amorphous SiO2 with 4.1 OH per nm², reaction O-H* + HfCp(NMe2)3 → O-Hf(C5H5)(NMe2)2* + HNMe2 (HfCp(NMe2)3 = (cyclopentadienyl)tris(dimethylamido)hafnium) at a full inhibitor layer of trimethoxy(phenyl)silane (bound by SiPh(OMe)3 + H* → SiC8H11O2* + CH4O; 2.1 per nm²), less one molecule per cell,, 1.45 nm² cell by HSE06-D3(BJ)//r2SCAN+rVV10 (remark: not checked against measurements; one patch of a glass that a learned potential made; the reference layer relaxed to a lower form; the slab has a lower form) => transition-state level, with the zero of energy at the separated reactants -0.84 eV, activation energy E_a referenced to the adsorbed state 0.37 eV, TS energy on the inhibited surface relative to that on the uninhibited surface, each at its best site 0.82 eV, ΔE_rxn (separated reactants → adsorbed products) -1.64 eV, energy of the separated products relative to the separated reactants -1.53 eV
amorphous Si₃N₄ surface with 4.3 NH₂ nm⁻² and 4.3 NH nm⁻², reaction N-H* + HfCp(NMe2)3 → N-Hf(C5H5)(NMe2)2* + HNMe2 (HfCp(NMe2)3 = (cyclopentadienyl)tris(dimethylamido)hafnium) at a full inhibitor layer of trichloro(propyl)silane (bound by Si(nPr)Cl3 + H* → SiC3H7Cl2* + HCl; 2.6 per nm²), less one molecule per cell,, 1.16 nm² cell by ωB97M-V//r2SCAN+rVV10 (remark: not checked against measurements; its edge-sharing tetrahedra may be unusually reactive; one patch of a glass that a learned potential made; the slab has a lower form) => transition-state level, with the zero of energy at the separated reactants 0.57 eV, activation energy E_a referenced to the adsorbed state 1.40 eV, TS energy on the inhibited surface relative to that on the uninhibited surface, each at its best site 1.11 eV, ΔE_rxn (separated reactants → adsorbed products) 0.49 eV, energy of the separated products relative to the separated reactants 0.13 eV
clean tungsten (110) surface, reaction Hf(OtBu)4 → C16H35HfO4* + H* (by C-H scission; Hf(OtBu)4 = tetrakis(tert-butoxo)hafnium) at a full inhibitor layer of butanal (bound by butanal → C4H7O* + ½ H2; 4.0 per nm²), 1.48 nm² cell by optB88-vdW//r2SCAN+rVV10 (remark: not checked against measurements) => transition-state level, with the zero of energy at the separated reactants 1.74 eV, activation energy E_a referenced to the adsorbed state 2.78 eV, TS energy on the inhibited surface relative to that on the uninhibited surface, each at its best site 4.09 eV, ΔE_rxn (separated reactants → adsorbed products) 0.99 eV
clean ruthenium (0001) surface, reaction Ta(NMe2)5 → Ta(NMe2)4* + NMe2* (Ta(NMe2)5 = pentakis(dimethylamido)tantalum) at a full inhibitor layer of acetic acid (bound by AcOH → C2H3O2* + ½ H2; 7.6 per nm²), less one molecule per cell,, 1.57 nm² cell by optB88-vdW//r2SCAN+rVV10 (remark: not checked against measurements; a surface atom is drawn up, over an unknown barrier; from a constrained structure, not a true saddle) => transition-state level, with the zero of energy at the separated reactants 5.99 eV, activation energy E_a referenced to the adsorbed state 6.79 eV, TS energy on the inhibited surface relative to that on the uninhibited surface, each at its best site 7.53 eV
amorphous Al₂O₃ film surface with an areal OH density of 7.2/nm², reaction O-H* + GeH4 → O-GeH3* + H2, 1.11 nm² cell by r2SCAN+rVV10 (remark: this method missed its lab check on barriers; a higher saddle may lie on the way; a lower path may exist; one patch of a glass that a learned potential made; other bonds change too; the slab has a lower form) => transition-state level, with the zero of energy at the separated reactants 1.24 eV